* amorphous oxide with a metal composition of In:Ga:Zn = 3:1:1, O atom (neighbours Zn at 2.07 Å (which has 4 O), In at 2.10 Å (5 O), In at 2.27 Å (4 O), In at 2.29 Å (6 O); 1.7 Å from the defect) at an O vacancy (charge +2; the missing O was bonded to 2 In and 2 Zn; nearest metals In at 2.0 Å, In at 2.2 Å, Zn at 2.6 Å, Zn at 2.9 Å and Zn at 3.1 Å): LAK ΔSCF on r2SCAN geometries (remark: not checked against measurements; a learned potential made the glass; includes a lasting rearrangement of the glass; without the cell's charged background, about 0.2 eV higher per unit of positive charge) O 1s core-level binding energy shift relative to the O average in the defect-free film 0.57 eV
* SiO2/Si(110) system with nitrogen incorporation, added O atom (bonded to 2 Si at 1.61 to 1.64 Å with an angle of 140°; 0.1 Å into the amorphous SiO2 from the interface) at an N dangling bond (backed by two Si) with O in place of the N (charge 0; 0.1 Å into the amorphous SiO2 from the interface) in a stack: PBEsol ΔSCF on HSE06 geometries (remark: atoms' shifts narrowly missed their lab check; one small model of the interface) oxygen 1s binding energy minus its average over the interior of the amorphous SiO2 lacking the defect -1.06 eV, initial-state contribution to the O 1s core-level shift relative to the mean line position inside defect-free amorphous SiO2 -0.02 eV, O 1s binding energy shift arising from final-state effects, relative to the average line inside the amorphous SiO2 in the absence of the defect -1.04 eV
* amorphous InGaZnO4 with 6.9 OH per nm², O atom (in C2H7O3Sn; bonded to H and Sn) of the adsorbed product of the step O-Sn(OMe)3* + H2O → O-Sn(OH)(OMe)2* + MeOH (earlier: Sn(OMe)4 monomer binds at O-H and loses OMe as MeOH), coverage 0.86 per nm²: r2SCAN ΔSCF on r2SCAN+rVV10 geometries (remark: not checked against measurements; one small patch, and a learned potential made the glass; the surface is metastable, as it has a lower form; the product may have lower forms) shift in O 1s core ionisation energy relative to oxygen attached to 2 H in H2O gas -3.13 eV, initial-state contribution to the oxygen 1s chemical shift from oxygen with 2 bonded hydrogen neighbours in H2O vapour -0.25 eV, final-state contribution to the O 1s core-level shift relative to O bonded to 2 H in gas-phase H2O -2.88 eV
* α-Al2O3, O-La pair (O_i–La_Al), charge 0, atom: O with 3 Al at 1.83 to 1.96 Å and 1 La at 2.51 Å, 2.5 Å from the defect: r2SCAN ΔSCF (remark: such values missed their lab check) O 1s core-level shift relative to the perfect crystal -0.76 eV, initial-state contribution to the O 1s core-level shift relative to the perfect crystal -0.61 eV, ΔE_B(O 1s) due to final-state effects (vs. the pristine host) -0.15 eV
* amorphous oxide with a metal composition of In:Ga:Zn = 4:1:1, O atom (neighbours In at 2.09 Å (which has 4 O), In at 2.17 Å (6 O), In at 2.19 Å (5 O), In at 2.27 Å (6 O)), melt-quench model no. 7, without defects: r2SCAN ΔSCF (remark: not checked against measurements; a learned potential made the glass) O 1s core-level binding energy shift relative to the O average in the defect-free film 0.40 eV